Relaxed structures from a DFT study of an O vacancy near the interface of nitrided SiO2 on the polar faces of 4H-SiC

They can include metastable forms and reference structures, such as a clean host or a free molecule. Learned potentials proposed many of the starting structures, and made any amorphous part.

A reaction's end (C83H6N14O61Si122), relaxed in r2SCAN:
286
Lattice="11.0972 0 0 -0.4268 11.089 0 -0.4669 -0.38 26.8402" pbc="T T T"
C 7.99 0.703 0.543
C 2.032 2.06 0.718
C 3.291 7.289 0.697
C 0.212 7.949 0.691
C 10.134 2.941 0.8
C 6.344 6.516 0.758
N 5.011 1.378 0.927
C 1.22 5.059 0.867
N 8.38 8.787 0.89
N 5.411 9.566 0.869
N 2.456 10.25 0.944
N 10.549 10.971 0.9
N 7.1 3.608 0.974
N 4.199 4.285 0.975
N 9.256 5.824 1.008
Si 9.734 1.136 1.31
Si 5.032 7.853 1.285
Si 1.999 8.551 1.336
Si 10.051 9.289 1.301
Si 7.109 10.008 1.257
Si 1.583 0.324 1.365
Si 6.686 1.903 1.355
Si 3.764 2.589 1.367
Si 0.769 3.333 1.429
Si 8.782 4.136 1.436
Si 5.848 4.777 1.44
Si 2.95 5.515 1.43
Si 8.054 7.076 1.407
Si 4.145 10.758 1.366
Si -0.153 6.25 1.471
C 9.69 1.133 3.215
C 6.717 1.856 3.246
C 5 7.773 3.201
C 1.999 8.497 3.233
C 10.133 9.239 3.214
C 7.136 10.029 3.188
C 1.585 0.378 3.253
C 3.72 2.591 3.263
C 0.752 3.334 3.295
C 8.838 4.088 3.302
C 5.863 4.828 3.305
C 2.889 5.564 3.297
C -0.112 6.287 3.321
C 7.987 7.057 3.281
C 4.149 10.733 3.253
Si 8.845 10.487 3.85
Si 6.284 0.14 3.882
Si 3.295 0.869 3.895
Si 0.307 1.604 3.888
Si 8.415 2.352 3.893
Si 5.434 3.089 3.903
Si 2.461 3.828 3.917
Si 10.555 4.561 3.927
Si 7.564 5.328 3.926
Si 4.591 6.062 3.909
Si 1.598 6.786 3.912
Si 9.697 7.538 3.91
Si 6.707 8.297 3.864
Si 3.718 9.005 3.867
Si 0.729 9.738 3.878
C 6.286 0.136 5.784
C 3.3 0.872 5.789
C 0.309 1.606 5.78
C 8.422 2.35 5.786
C 5.442 3.092 5.792
C 2.456 3.833 5.8
C 10.558 4.568 5.805
C 7.567 5.324 5.806
C 4.59 6.062 5.796
C 1.596 6.79 5.802
C 9.697 7.536 5.796
C 6.705 8.281 5.773
C 3.72 9.002 5.775
C 0.736 9.735 5.776
C 8.846 10.479 5.757
Si 1.591 0.369 6.402
Si 9.7 1.109 6.398
Si 6.717 1.858 6.42
Si 3.737 2.599 6.413
Si 0.745 3.334 6.412
Si 8.843 4.083 6.41
Si 5.862 4.823 6.424
Si 2.885 5.562 6.418
Si -0.119 6.303 6.415
Si 7.989 7.049 6.423
Si 5.005 7.783 6.42
Si 2.017 8.512 6.424
Si 10.127 9.257 6.415
Si 7.139 9.998 6.409
Si 4.151 10.727 6.414
C 1.596 0.364 8.283
C 9.702 1.104 8.278
C 6.718 1.861 8.31
C 3.743 2.603 8.291
C 0.746 3.336 8.294
C 8.839 4.088 8.282
C 5.86 4.821 8.313
C 2.889 5.562 8.297
C -0.123 6.308 8.294
C 7.994 7.043 8.317
C 5.005 7.778 8.313
C 2.017 8.511 8.323
C 10.131 9.26 8.31
C 7.14 9.993 8.305
C 4.152 10.724 8.311
Si -0.105 -0.106 8.941
Si 8 0.628 8.94
Si 5.007 1.364 8.939
Si 2.046 2.079 8.892
Si 10.102 2.838 8.873
Si 7.144 3.593 8.94
Si 4.157 4.326 8.95
Si 1.175 5.095 8.894
Si 9.278 5.801 8.943
Si 6.284 6.547 8.949
Si 8.425 8.771 8.947
Si 3.301 7.28 8.959
Si 0.303 8.022 8.956
Si 5.435 9.496 8.952
Si 2.443 10.234 8.957
C 10.097 2.837 10.724
C -0.095 -0.096 10.847
C 8.004 0.633 10.837
C 5.002 1.363 10.829
C 2.057 2.07 10.755
C 7.152 3.599 10.834
C 1.178 5.106 10.757
C 6.289 6.546 10.846
C 8.43 8.777 10.843
C 4.161 4.328 10.859
C 9.282 5.793 10.85
C 3.295 7.273 10.867
C 0.293 8.018 10.867
C 5.433 9.486 10.855
C 2.44 10.227 10.871
Si 0.742 3.334 11.156
Si 6.71 1.873 11.439
Si 8.003 7.045 11.45
Si 1.606 0.393 11.505
Si 9.721 1.15 11.452
Si 3.722 2.598 11.464
Si 8.874 4.051 11.469
Si 5.88 4.822 11.484
Si 2.861 5.543 11.49
Si -0.109 6.276 11.492
Si 5.003 7.755 11.501
Si 1.999 8.495 11.495
Si 10.133 9.283 11.487
Si 7.141 10.002 11.473
Si 4.158 10.726 11.473
C 0.745 3.331 12.883
C 9.75 1.175 13.345
C 6.669 1.881 13.282
C 8.012 7.054 13.318
C 3.705 2.613 13.376
C 8.907 4.027 13.411
C 5.918 4.833 13.399
C 2.843 5.508 13.428
C -0.115 6.253 13.449
C 4.987 7.726 13.424
C 1.985 8.483 13.384
C 10.132 9.312 13.399
C 7.14 10.015 13.362
C 4.157 10.707 13.365
C 1.618 0.414 13.503
Si 0.386 1.831 13.887
Si 2.242 3.743 13.874
Si -0.362 4.39 13.902
Si 7.673 5.325 13.944
Si 3.702 8.984 13.942
Si 6.281 0.17 13.967
Si 3.365 0.888 14.02
Si 8.358 2.296 14.021
Si 5.44 3.125 13.991
Si 9.69 7.585 13.963
Si 6.718 8.272 13.988
Si 8.835 10.569 13.975
Si 4.57 5.968 14.058
Si 1.58 6.73 14.086
Si 0.736 9.742 14.079
C 0.815 3.328 15.193
H 6.724 8.255 15.469
O 3.682 0.978 15.641
O 7.945 5.453 15.57
O 3.502 8.929 15.569
O 8.647 10.838 15.604
N 6.384 0.472 15.67
O 4.56 5.688 15.702
N 9.512 7.784 15.679
N 5.426 3.116 15.762
N 0.755 9.428 15.834
N 1.629 6.786 15.871
Si 8.106 1.031 16.121
H 10.236 2.618 16.24
Si 5.125 1.455 16.294
H 0.898 3.336 16.283
Si 2.147 8.426 16.303
Si 8.972 6.346 16.448
Si 5.018 4.499 16.732
O 10.335 5.444 16.73
Si -0.61 8.782 16.704
N 9.647 2.138 16.915
Si 0.605 6.256 17.186
H 10.275 1.629 17.542
H 9.212 2.866 17.475
O 7.688 0.947 17.709
O 6.12 5.172 17.733
O 0.024 7.682 17.733
O 3.904 3.933 17.815
O 8.202 6.8 17.767
O 2.595 8.389 17.836
O 9.776 9.693 17.836
O 4.903 1.521 17.91
Si 6.849 6.371 18.534
O 1.145 5.648 18.616
Si 3.976 2.584 18.728
O 5.91 7.681 18.696
O 0.237 0.67 18.845
O 2.485 1.977 18.916
Si 7.518 0.42 19.2
Si 9.957 10.476 19.227
O 5.955 10.35 19.326
O 2.012 10.402 19.341
Si 2.436 8.84 19.363
Si 1.706 0.738 19.554
O 8.927 -0.191 19.682
Si 5.491 8.846 19.748
O 7.412 5.843 19.949
Si 0.659 6.368 20.032
O 3.902 8.778 20.027
O 7.34 1.745 20.117
O 10.119 6.201 20.113
O 1.384 7.84 20.101
O 4.561 2.796 20.214
O -0.456 9.848 20.588
Si 8.78 5.513 20.749
O 8.884 3.877 20.81
O 6.204 8.457 21.139
O 1.421 0.869 21.155
Si 7.861 2.712 21.314
O 1.173 5.647 21.395
Si 5.088 2.625 21.729
Si 0.184 10.708 21.837
O 6.501 3.413 21.873
O 7.65 10.398 22.119
O 5.428 1.092 22.157
O 8.571 6.088 22.234
O 8.585 1.843 22.478
Si 6.626 9.21 22.488
O 3.951 3.127 22.744
O 10.524 0.135 22.782
O 1.229 9.92 22.794
Si 8.951 0.347 22.985
Si 1.279 5.782 23
O 5.356 9.839 23.257
O 2.344 6.914 23.438
O 7.349 8.151 23.425
Si 5.28 0.253 23.535
Si 7.725 6.596 23.494
O 1.806 4.373 23.562
O 6.387 5.701 23.667
O -0.11 6.142 23.733
O 3.715 0.21 23.849
Si 3.168 3.667 24.04
Si 2.024 10.357 24.149
O 8.584 0.013 24.544
O 4.584 7.323 24.687
O 6.119 0.896 24.786
O 4.186 4.686 24.774
Si 5.287 5.864 24.829
O 8.626 6.531 24.815
Si 2.985 7.521 24.785
O 2.555 9.053 24.916
O 1.506 0.132 25.125
O 2.649 2.531 25.068
Si 10.12 6.054 25.099
O -0.052 2.16 25.211
O 8.275 2.367 25.345
Si 7.589 0.874 25.51
O 9.985 4.469 25.458
Si 1.425 1.652 25.684
Si 9.737 2.912 25.823
O 2.528 6.703 26.119
O -0.291 7.148 26.12
O 6.122 5.864 26.206
H 0.797 4.686 26.617

A reaction's end (C83H6N14O61Si122), relaxed in r2SCAN:
286
Lattice="11.0972 0 0 -0.4268 11.089 0 -0.4669 -0.38 26.8402" pbc="T T T"
C 7.993 0.706 0.547
C 2.034 2.062 0.717
C 3.294 7.29 0.694
C 0.215 7.95 0.683
C 10.136 2.941 0.798
C 6.347 6.518 0.757
N 5.013 1.382 0.926
C 1.223 5.061 0.866
N 8.381 8.79 0.887
N 5.412 9.57 0.867
N 2.457 10.254 0.943
N 10.551 10.975 0.898
N 7.102 3.612 0.972
N 4.201 4.288 0.974
N 9.258 5.827 1.005
Si 9.736 1.138 1.312
Si 5.035 7.857 1.283
Si 2.002 8.554 1.33
Si 10.053 9.292 1.296
Si 7.111 10.011 1.257
Si 1.584 0.328 1.365
Si 6.688 1.907 1.355
Si 3.765 2.592 1.366
Si 0.771 3.336 1.428
Si 8.784 4.139 1.433
Si 5.85 4.78 1.439
Si 2.952 5.518 1.429
Si 8.056 7.08 1.404
Si 4.146 10.762 1.364
Si -0.151 6.253 1.467
C 9.691 1.139 3.215
C 6.718 1.862 3.245
C 5.001 7.778 3.199
C 2 8.502 3.228
C 10.133 9.244 3.209
C 7.136 10.035 3.186
C 1.585 0.384 3.252
C 3.72 2.596 3.262
C 0.753 3.339 3.294
C 8.839 4.093 3.299
C 5.864 4.833 3.304
C 2.891 5.568 3.296
C -0.112 6.293 3.317
C 7.987 7.062 3.279
C 4.15 10.739 3.251
Si 8.845 10.493 3.847
Si 6.284 0.146 3.881
Si 3.295 0.875 3.895
Si 0.307 1.61 3.888
Si 8.415 2.359 3.892
Si 5.434 3.095 3.903
Si 2.461 3.833 3.916
Si 10.555 4.566 3.924
Si 7.565 5.333 3.924
Si 4.592 6.068 3.907
Si 1.599 6.792 3.907
Si 9.698 7.544 3.905
Si 6.707 8.304 3.861
Si 3.718 9.012 3.864
Si 0.729 9.744 3.874
C 6.283 0.146 5.782
C 3.297 0.88 5.789
C 0.306 1.614 5.779
C 8.42 2.358 5.786
C 5.441 3.1 5.792
C 2.456 3.84 5.8
C 10.556 4.576 5.803
C 7.567 5.331 5.804
C 4.59 6.07 5.794
C 1.597 6.798 5.795
C 9.697 7.546 5.791
C 6.703 8.292 5.769
C 3.72 9.012 5.772
C 0.735 9.744 5.771
C 8.844 10.489 5.755
Si 1.587 0.378 6.399
Si 9.696 1.118 6.398
Si 6.716 1.867 6.421
Si 3.737 2.607 6.415
Si 0.742 3.342 6.411
Si 8.841 4.09 6.411
Si 5.862 4.83 6.423
Si 2.885 5.57 6.415
Si -0.118 6.312 6.407
Si 7.986 7.059 6.415
Si 5.003 7.792 6.415
Si 2.017 8.521 6.418
Si 10.125 9.268 6.41
Si 7.136 10.009 6.408
Si 4.149 10.739 6.414
C 1.589 0.376 8.28
C 9.695 1.116 8.278
C 6.717 1.872 8.312
C 3.745 2.612 8.295
C 0.743 3.345 8.293
C 8.836 4.097 8.285
C 5.858 4.829 8.313
C 2.887 5.571 8.293
C -0.122 6.32 8.281
C 7.988 7.058 8.306
C 5.001 7.787 8.307
C 2.015 8.522 8.314
C 10.127 9.275 8.305
C 7.134 10.01 8.305
C 4.148 10.74 8.314
Si -0.114 -0.089 8.943
Si 7.996 0.645 8.95
Si 2.045 2.089 8.89
Si 10.101 2.845 8.88
Si 7.139 3.6 8.947
Si 4.154 4.337 8.95
Si 1.172 5.105 8.889
Si 9.277 5.819 8.925
Si 6.28 6.556 8.943
Si 0.301 8.035 8.943
Si 8.419 8.786 8.935
Si 5.427 9.505 8.945
Si 2.435 10.247 8.95
Si 5.013 1.379 8.952
Si 3.296 7.29 8.952
C 2.059 2.079 10.749
C 10.093 2.844 10.735
C 1.174 5.117 10.75
C 7.148 3.607 10.845
C 9.282 5.823 10.817
C 6.283 6.554 10.84
C 0.29 8.034 10.848
C 8.421 8.799 10.826
C 5.418 9.495 10.845
C -0.11 -0.074 10.855
C 7.999 0.652 10.857
C 5.016 1.382 10.856
C 4.156 4.341 10.858
C 3.287 7.283 10.858
C 2.425 10.243 10.857
Si 0.744 3.343 11.154
Si 8.877 4.091 11.439
Si 8.001 7.066 11.424
Si 1.593 0.41 11.503
Si 9.71 1.162 11.497
Si 6.727 1.891 11.501
Si 3.719 2.613 11.471
Si 5.874 4.829 11.488
Si 2.854 5.554 11.489
Si -0.112 6.295 11.474
Si 4.992 7.76 11.493
Si 1.992 8.51 11.482
Si 10.127 9.294 11.468
Si 7.122 10.014 11.453
Si 4.14 10.738 11.455
C 0.757 3.333 12.877
C 8.926 4.106 13.32
C 8.009 7.086 13.282
C 7.103 10.022 13.336
C 4.122 10.72 13.335
C 9.729 1.182 13.443
C 6.723 1.901 13.401
C 3.704 2.623 13.38
C 5.915 4.832 13.407
C 2.837 5.519 13.424
C -0.109 6.277 13.424
C 4.972 7.726 13.419
C 1.974 8.499 13.369
C 10.126 9.316 13.37
C 1.593 0.431 13.486
Si 6.227 0.154 13.938
Si 0.375 1.861 13.93
Si 2.236 3.755 13.894
Si -0.35 4.413 13.866
Si 7.673 5.363 13.906
Si 9.691 7.593 13.944
Si 3.687 8.99 13.93
Si 3.323 0.899 13.996
Si 5.44 3.119 14.018
Si 6.702 8.27 13.958
Si 8.808 10.518 13.96
Si 8.474 2.456 14.112
Si 4.561 5.958 14.063
Si 1.576 6.747 14.075
Si 0.727 9.76 14.064
C 0.788 3.353 15.194
H 8.108 1.298 15.344
H 6.715 8.256 15.44
O 7.896 5.589 15.525
O 3.57 0.974 15.631
O 3.488 8.931 15.555
O 8.521 10.357 15.622
N 6.117 0.164 15.723
N 8.823 3.021 15.717
O 4.548 5.619 15.701
N 9.536 7.801 15.659
N 5.393 3.029 15.785
N 0.747 9.455 15.82
H 9.22 3.923 15.892
N 1.615 6.805 15.86
Si 7.751 0.223 16.208
Si 5.003 1.386 16.308
H 0.775 3.344 16.285
Si 2.13 8.444 16.296
Si 8.946 6.409 16.437
H 8.757 2.512 16.579
Si 5.026 4.444 16.742
O 10.293 5.483 16.73
Si -0.615 8.812 16.693
Si 0.583 6.272 17.17
O 7.861 0.658 17.733
O 6.141 5.143 17.71
O 0.027 7.708 17.72
O 8.168 6.86 17.754
O 2.594 8.426 17.826
O 4.858 1.447 17.926
O 3.932 3.897 17.851
O 9.784 9.71 17.85
Si 6.848 6.343 18.527
O 1.136 5.656 18.591
O 5.881 7.63 18.737
Si 3.978 2.551 18.762
O 0.231 0.684 18.89
O 2.481 1.992 18.981
Si 7.591 0.311 19.295
Si 10.001 10.465 19.253
Si 2.429 8.854 19.359
O 5.985 10.29 19.384
O 2.026 10.421 19.358
Si 1.693 0.746 19.594
Si 5.476 8.789 19.796
O 8.549 10.794 19.814
O 7.436 5.792 19.921
Si 0.666 6.365 20.015
O 3.887 8.77 20.04
O 7.417 1.718 20.066
O 10.127 6.199 20.108
O 1.391 7.834 20.084
O 4.613 2.749 20.225
O -0.384 9.803 20.587
Si 8.798 5.493 20.742
O 8.925 3.862 20.828
O 1.424 0.851 21.203
O 6.167 8.397 21.194
Si 7.915 2.677 21.297
O 1.187 5.646 21.378
Si 5.129 2.583 21.742
O 6.55 3.357 21.863
Si 0.207 10.662 21.855
O 5.459 1.045 22.162
O 8.565 6.093 22.215
O 7.591 10.372 22.16
O 8.632 1.791 22.45
Si 6.591 9.168 22.536
O 10.515 0.028 22.792
O 4.001 3.096 22.76
O 1.258 9.886 22.816
Si 8.953 0.296 22.993
Si 1.297 5.773 22.983
O 5.321 9.797 23.303
O 2.347 6.915 23.436
O 1.843 4.362 23.523
Si 7.731 6.568 23.495
O 7.337 8.122 23.467
Si 5.283 0.23 23.552
O 6.4 5.662 23.669
O -0.093 6.114 23.725
O 3.717 0.22 23.862
Si 3.188 3.648 24.034
Si 2.042 10.346 24.166
O 8.594 -0.001 24.56
O 4.596 7.299 24.671
O 6.128 0.883 24.792
O 4.196 4.666 24.783
Si 5.298 5.843 24.828
O 8.642 6.499 24.807
Si 3 7.511 24.782
O 2.591 9.049 24.932
O 1.514 0.118 25.136
O 2.646 2.524 25.062
Si 10.139 6.038 25.093
O -0.052 2.139 25.207
O 8.281 2.362 25.338
Si 7.597 0.867 25.515
O 10.007 4.456 25.46
Si 1.427 1.643 25.684
Si 9.744 2.902 25.821
O 2.54 6.694 26.116
O -0.283 7.143 26.112
O 6.131 5.861 26.206
H 0.804 4.686 26.617

A reaction's end (C83H6N14O61Si122), relaxed in r2SCAN:
286
Lattice="11.0972 0 0 -0.4268 11.089 0 -0.4669 -0.38 26.8402" pbc="T T T"
C 7.992 0.717 0.559
C 2.035 2.073 0.723
C 6.346 6.524 0.747
C 3.293 7.294 0.682
C 0.214 7.955 0.673
C 10.139 2.951 0.808
N 5.013 1.392 0.935
C 1.225 5.068 0.874
N 8.381 8.798 0.891
N 5.413 9.579 0.872
N 2.458 10.264 0.948
N 10.551 10.983 0.907
N 7.103 3.62 0.982
N 4.202 4.296 0.98
N 9.257 5.832 1.009
Si 9.737 1.148 1.319
Si 5.033 7.863 1.276
Si 2.002 8.56 1.322
Si 10.054 9.299 1.295
Si 7.111 10.021 1.261
Si 1.585 0.338 1.368
Si 6.688 1.916 1.364
Si 3.765 2.602 1.371
Si 0.773 3.344 1.437
Si 8.786 4.147 1.44
Si 5.85 4.789 1.441
Si 2.953 5.526 1.432
Si 8.055 7.085 1.402
Si 4.146 10.771 1.368
Si -0.151 6.26 1.464
C 9.692 1.148 3.225
C 5.001 7.784 3.198
C 2 8.508 3.227
C 10.134 9.251 3.215
C 7.137 10.042 3.192
C 1.585 0.393 3.258
C 6.717 1.872 3.255
C 3.72 2.606 3.269
C 0.753 3.347 3.305
C 8.84 4.101 3.309
C 5.864 4.842 3.311
C 2.89 5.576 3.302
C -0.112 6.3 3.32
C 7.987 7.068 3.281
C 4.15 10.748 3.256
Si 6.285 0.155 3.884
Si 3.294 0.884 3.899
Si 0.307 1.619 3.897
Si 8.415 2.367 3.901
Si 5.432 3.104 3.91
Si 2.46 3.843 3.925
Si 10.556 4.575 3.933
Si 7.566 5.34 3.93
Si 4.59 6.076 3.912
Si 1.598 6.799 3.911
Si 9.699 7.549 3.909
Si 6.707 8.31 3.86
Si 3.718 9.019 3.862
Si 0.731 9.753 3.876
Si 8.847 10.502 3.852
C 6.285 0.155 5.786
C 3.297 0.89 5.795
C 0.307 1.625 5.792
C 8.419 2.368 5.798
C 5.435 3.109 5.802
C 2.452 3.849 5.812
C 10.558 4.583 5.816
C 7.568 5.336 5.815
C 4.585 6.076 5.804
C 1.595 6.805 5.804
C 9.7 7.549 5.801
C 6.705 8.296 5.77
C 3.721 9.02 5.772
C 0.736 9.756 5.778
C 8.846 10.499 5.763
Si 1.589 0.392 6.411
Si 9.698 1.131 6.41
Si 6.712 1.878 6.423
Si 3.729 2.614 6.427
Si 0.742 3.35 6.428
Si 8.845 4.097 6.425
Si 5.86 4.838 6.429
Si 2.877 5.576 6.431
Si -0.115 6.315 6.426
Si 7.989 7.064 6.421
Si 5.004 7.8 6.415
Si 2.017 8.53 6.418
Si 10.127 9.274 6.411
Si 7.137 10.014 6.404
Si 4.151 10.747 6.412
C 1.592 0.396 8.299
C 9.698 1.133 8.3
C 6.71 1.886 8.317
C 3.729 2.62 8.312
C 0.742 3.352 8.315
C 8.846 4.102 8.307
C 5.859 4.838 8.32
C 2.875 5.574 8.318
C -0.116 6.318 8.312
C 7.991 7.062 8.315
C 5.002 7.796 8.305
C 2.016 8.533 8.311
C 10.128 9.278 8.303
C 7.135 10.012 8.299
C 4.152 10.752 8.31
Si -0.109 -0.089 8.938
Si 7.987 0.648 8.931
Si 2.029 2.113 8.939
Si 10.12 2.864 8.921
Si 1.165 5.087 8.945
Si 9.277 5.826 8.945
Si 6.28 6.567 8.945
Si 3.297 7.3 8.949
Si 0.304 8.043 8.946
Si 8.421 8.791 8.937
Si 5.427 9.514 8.941
Si 2.442 10.257 8.942
Si 5 1.393 8.951
Si 7.146 3.614 8.951
Si 4.154 4.343 8.957
C -0.105 -0.082 10.841
C 7.979 0.651 10.824
C 2.034 2.105 10.827
C 10.117 2.862 10.799
C 1.162 5.082 10.836
C 9.282 5.832 10.845
C 6.282 6.568 10.842
C 3.289 7.295 10.843
C 0.296 8.045 10.845
C 8.421 8.8 10.833
C 5.418 9.507 10.843
C 2.443 10.254 10.837
C 4.994 1.405 10.856
C 7.161 3.625 10.855
C 4.161 4.349 10.857
Si 9.693 1.144 11.422
Si 6.708 1.901 11.446
Si 0.738 3.332 11.39
Si 7.995 7.071 11.442
Si 7.121 10.014 11.448
Si 1.608 0.389 11.495
Si 3.705 2.645 11.511
Si 8.889 4.111 11.479
Si 5.871 4.846 11.484
Si 2.868 5.569 11.483
Si -0.11 6.316 11.498
Si 4.989 7.774 11.491
Si 2.003 8.528 11.462
Si 10.128 9.294 11.475
Si 4.147 10.757 11.453
C 0.728 3.281 13.204
C 9.678 1.141 13.307
C 6.706 1.916 13.336
C 8 7.084 13.304
C 1.999 8.534 13.325
C 7.101 10.019 13.34
C 4.145 10.763 13.337
C 1.615 0.372 13.44
C 3.688 2.676 13.439
C 8.932 4.12 13.425
C 5.902 4.857 13.394
C 2.86 5.566 13.361
C -0.099 6.337 13.407
C 4.974 7.755 13.417
C 10.115 9.327 13.386
Si 6.257 0.178 13.928
Si 0.302 1.617 13.916
Si 8.433 2.401 13.862
Si 7.635 5.377 13.943
Si 3.694 9.032 13.922
Si 8.789 10.532 13.934
Si 3.325 0.924 14
Si 5.429 3.16 14.01
Si 1.63 6.81 14.032
Si 9.683 7.602 13.965
Si 6.695 8.279 13.976
Si 2.255 3.921 14.066
Si -0.315 4.562 14.055
Si 4.549 5.996 14.05
Si 0.737 9.726 14.073
H 0.215 1.624 15.4
H 6.707 8.292 15.456
O 3.505 9.055 15.537
O 3.615 0.994 15.632
C 0.982 4.364 15.593
O 7.802 5.511 15.568
O 8.554 10.752 15.582
N 6.282 0.41 15.684
N 8.415 2.277 15.721
O 4.53 5.646 15.685
N 1.765 6.872 15.747
N 9.48 7.776 15.666
N 5.442 3.098 15.786
N 0.754 9.425 15.811
H 9.331 2.51 16.114
H 7.759 2.981 16.08
H 0.736 3.412 16.072
Si 7.864 0.611 16.264
Si 5.029 1.462 16.303
Si 2.176 8.446 16.283
Si 8.878 6.37 16.471
Si -0.508 8.614 16.708
Si 4.976 4.49 16.753
O 10.112 5.384 16.778
Si 0.709 5.85 16.883
O 0.176 7.419 17.538
O 6.072 5.155 17.749
O 8.042 6.928 17.718
O 7.867 0.739 17.829
O 3.878 3.877 17.819
O 2.701 8.448 17.794
O 4.873 1.478 17.912
O 9.926 9.494 17.9
O 1.163 5.452 18.495
Si 6.788 6.367 18.552
Si 3.931 2.537 18.747
O 5.786 7.614 18.798
O 0.147 0.613 18.911
O 2.445 1.931 18.926
Si 7.585 0.235 19.344
Si 2.401 8.812 19.319
Si 10.002 10.328 19.267
O 1.947 10.369 19.311
O 5.911 10.293 19.38
Si 1.64 0.7 19.561
O 8.497 10.554 19.745
Si 0.666 6.258 19.841
Si 5.403 8.8 19.832
O 7.425 5.782 19.907
O 1.349 7.757 19.943
O 10.12 6.12 20.004
O 3.819 8.781 20.102
O 7.472 1.609 20.173
O 4.568 2.719 20.212
O -0.394 9.754 20.645
Si 8.804 5.469 20.698
O 8.901 3.836 20.822
O 1.417 0.828 21.176
O 6.138 8.442 21.217
Si 7.916 2.657 21.34
O 1.166 5.643 21.299
Si 5.105 2.551 21.726
O 6.523 3.329 21.847
Si 0.208 10.657 21.869
O 5.434 1.017 22.164
O 8.586 6.087 22.174
O 7.599 10.413 22.178
O 8.64 1.829 22.534
Si 6.611 9.193 22.55
O 10.526 0.053 22.809
O 3.985 3.067 22.75
O 1.264 9.9 22.835
Si 1.291 5.776 22.9
Si 8.966 0.319 23.03
O 2.341 6.91 23.401
O 7.389 8.13 23.435
O 5.36 9.805 23.364
O 1.846 4.37 23.462
Si 7.757 6.568 23.456
Si 5.29 0.231 23.576
O 6.411 5.683 23.649
O -0.081 6.11 23.694
O 3.731 0.206 23.913
Si 3.175 3.658 24.006
Si 2.043 10.341 24.191
O 8.605 0.006 24.594
O 4.202 4.669 24.746
O 4.585 7.298 24.651
O 6.137 0.915 24.799
Si 5.302 5.849 24.805
O 8.657 6.482 24.776
Si 2.984 7.491 24.759
O 2.565 9.025 24.944
O 2.625 2.552 25.054
Si 10.16 6.041 25.065
O 1.52 0.123 25.159
O -0.059 2.132 25.216
O 8.28 2.38 25.359
Si 7.6 0.885 25.53
O 10.031 4.464 25.465
Si 1.426 1.654 25.686
Si 9.748 2.914 25.828
O 2.545 6.673 26.106
O -0.282 7.149 26.1
O 6.122 5.863 26.195
H 0.805 4.69 26.624
